First-principles data

Task: estimate the r2SCAN result for Ni2AlSi [P4/mmm].
Answer: magnetic moment 0.00 μ_B/atom

Q: What does r2SCAN+rVV10 give for ordered Mg0.125Hg0.875Te [F-43m, cubic]?
A: The shear modulus is 13 GPa and the tensile modulus is 36 GPa.

Q: What does r2SCAN+rVV10 give for BiP2O6F [P2_1, monoclinic]?
A: The magnetic moment is 0.00 μ_B/atom.

Task: estimate the r2SCAN result for ScIn3O3 [P3, trigonal].
Answer: magnetic moment 0.00 μ_B/atom

Q: What does r2SCAN give for NbGe5 [P-1]?
A: The crystallographic density D_x is 6.46 g/cm3, the E_compound − E_competing phases is 110 meV atom⁻¹, the cohesive energy is 4.36 eV/atom and the DOS(E_F) is 0.23 per eV per atom.

Task: estimate the r2SCAN result for B-Nb2O5 [C2/c].
Answer: calculated direct band gap 3.19 eV
As measured, Nb2O5 (orthorhombic, Pbam) has a band gap of 3.5 eV.

Q: What does PBEsol+DMFT at 600 K with a fixed double counting, paramagnetic give for NiAs-type chromium monoselenide?
A: The charge gap of the paramagnetic DMFT solution is 0.0 eV, the largest unscreened (instantaneous) local moment along one axis within DMFT is 4.12 Bohr magnetons and the maximum single-axis long-lived local moment of the paramagnetic phase from DMFT is 3.98 Bohr magnetons.

Task: estimate the diffusion Monte Carlo on cohesion (with LDA's fixed nodes) result for Ca3Al2As4 [C2/c, monoclinic].
Answer: diffusion Monte Carlo cohesive energy 3.76 eV/atom

Q: What does r2SCAN give for Ta2OsSi [P4_2/n, tetragonal]?
A: The magnetic moment is 0.00 μ_B/atom.

Q: What does r2SCAN+U give for HfTi3O5 [Cc, monoclinic]?
A: The crystallographic density D_x is 6.53 g/cm3.

Task: estimate the r2SCAN+U result for MgVO2 [C2/m].
Answer: magnetic moment 0.00 μ_B/atom

Q: What does r2SCAN+U give for GaMoO4 [P2_1/c, monoclinic]?
A: The crystallographic density D_x is 5.98 g/cm3 and the E_compound − E_competing phases is 47 meV atom⁻¹.

Task: estimate the r2SCAN+rVV10 result for Ni3PdSb3 [Pmn2_1, orthorhombic].
Answer: volume 16.9 Å3/atom

Task: estimate the r2SCAN result for a (11-20)-oriented surface of Zr2Mn3Ge [P6_3/mmc, hexagonal].
Answer: work function 4.01 eV

Task: estimate the r2SCAN result for Ti2NbAl [Fm-3m, cubic].
Answer: shear modulus 58 GPa and tensile modulus 151 GPa

Q: What does r2SCAN give for SrMoSiO6 [P1]?
A: The ΔH_f is -2.80 eV/atom.